Calculated properties

vdW-DF run on VTeSe, sheet, two layers, parallel, Se over a hollow finished: computed Eg = 0.00 eV
PBEsol run on Fe4Co (I4/m) finished: E_f = -0.01 eV atom⁻¹
BLYP run on SrCaCo2O4 (P4/mmm), 1 + 1 superlattice finished: computed Eg = 0.00 eV
LDA run on RuPtNi2Si2Ge2 (Pm), 1/1 SL (remark: doubtful: it includes the strain energy of another functional's geometry) finished: E_f = -0.49 eV atom⁻¹
PBE+D3 run on BiSbTe3, sheet, bilayer, parallel stacking, Te over Te (remark: doubtful) finished: conduction band minimum below the vacuum level = 4.38 eV
HSEsol run on CoBr2, sheet (remark: doubtful: the run may have ended in a false, metastable or unconverged electronic or spin state) finished: computed Eg = 3.23 eV
RPBE run on ZrTi2VSi2Ge2 (Pmmm), 2/2 SL finished: N(E) within ~0.4 eV of EF = 0.673 states/eV per atom
SevenNet-0+D3(BJ) (machine-learned potential) run on alpha-beryllium chloride finished: VRH shear modulus G = 6.79 GPa, Young's modulus (Voigt–Reuss–Hill average) = 16.50 GPa, VRH Poisson's ratio = 0.215
PET-MAD-S 1.6 (machine-learned potential) run on HfTiWMoSi4 (Pm), 2/2 SL (remark: doubtful: it relaxed to a cell whose proportions differ from the given one's by over 8%) finished: E_f = -0.28 eV atom⁻¹
HSE06@PBE run on AsSbSe2Te, sheet, bilayer, one layer rotated by 180°, Se directly above Te (remark: doubtful) finished: computed min. direct gap = 0.876 eV
PBEsol run on wurtzite zinc telluride finished: conduction-band effective mass = 0.07 m_0; vs experiment: ZnTe (cubic, F-43m): electron mass = 0.122 m_e
PBE+D3(BJ) run on Ga2SeS, sheet finished: unit-cell parameter a = 3.680 Å, average nearest-neighbor distance = 2.411 Å, out-of-plane distance between the outermost atoms = 4.726 Å
PET-OMat-S (machine-learned potential) run on TaWN (R-3m), 2/2 SL finished: E_f = -0.43 eV atom⁻¹
SevenNet-l3i5 (machine-learned potential) run on HfNbVTiSi8 (Amm2), 2/2 SL finished: B0 = 158 GPa
LDA run on rock-salt lead sulfide (remark: doubtful: the gap is so narrow that the bands may be inverted) finished: conduction-band effective mass = 0.12 m_0; vs experiment: electron mass = 0.16 m_e (halite, density-of-states)
r²SCAN+rVV10 run on SnGeSe4 (I-4) (remark: doubtful: it includes the strain energy of another functional's geometry) finished: E_f = -0.33 eV atom⁻¹